Simulation summary

- MgAu5Zn in P4/mmm: r²SCAN energy of formation -0.25 eV/atom
- Np$_{3}$LiCs$_{4}$O$_{12}$ in I4/mmm, no. 139: r2SCAN+U energy of formation -2.58 eV/atom
- Ca$_{6}$AsN$_{2}$Br$_{3}$ in C2/m, no. 12: r²SCAN energy of formation -1.65 eV/atom
- In$_{2}$TlRb$_{3}$O$_{6}$ in C2/m, no. 12: r²SCAN energy of formation -1.53 eV/atom
- AlCuTeSe in Cc, no. 9: r²SCAN energy of formation -0.57 eV/atom
- In$_{3}$Ni$_{7}$ in C2/m, no. 12: r²SCAN energy of formation -0.04 eV/atom
- Np$_{2}$Y$_{3}$O$_{10}$ in C2/m, no. 12: r²SCAN energy of formation -3.58 eV/atom
- MgCu5Zn2 in P4/mmm: r²SCAN energy of formation -0.06 eV/atom
- Co$_{3}$Zr$_{5}$ in P6$_{3}$/mcm, no. 193: r²SCAN energy of formation -0.12 eV/atom
- CsIn2TiBr6 in Cm: r2SCAN+U+rVV10 energy of formation -1.30 eV/atom
- MnCoSn in Pmmn: r²SCAN energy of formation -0.02 eV/atom
- TaLiRb$_{2}$Se$_{4}$ in Fddd, no. 70: r2SCAN+rVV10 energy of formation -1.30 eV/atom
- Zn$_{8}$PdNi$_{2}$ in Cmmm, no. 65: r²SCAN energy of formation -0.20 eV/atom
- BiSn$_{2}$SrBa in Imm2, no. 44: r2SCAN+rVV10 energy of formation -0.75 eV/atom
- In$_{7}$Mg$_{2}$Sr$_{3}$ in R$\bar{3}$m, no. 166: r²SCAN energy of formation -0.42 eV/atom
- BiAg$_{2}$Mg in P4/mmm, no. 123: r²SCAN energy of formation -0.03 eV/atom
- C10H10ClNO in P21: r2SCAN+rVV10 energy of formation -0.18 eV/atom
- TiGe$_{2}$O$_{6}$ in C2/c, no. 15: r²SCAN energy of formation -2.27 eV/atom
- MgNi2Pd8 in P-1: r²SCAN energy of formation -0.15 eV/atom
- KMnIrAs2 in I-4m2: r²SCAN energy of formation -0.52 eV/atom
- Ba2ZnAmO6 in Fm-3m: r²SCAN energy of formation -2.53 eV/atom
- SnNi$_{2}$Mg$_{3}$ in Fd$\bar{3}$m, no. 227: r²SCAN energy of formation -0.22 eV/atom
- Cu3O2(SO4) in P21: r2SCAN+U energy of formation -1.04 eV/atom
- Th$_{6}$MnCl$_{15}$ in Im$\bar{3}$m, no. 229: r2SCAN+rVV10 energy of formation -2.18 eV/atom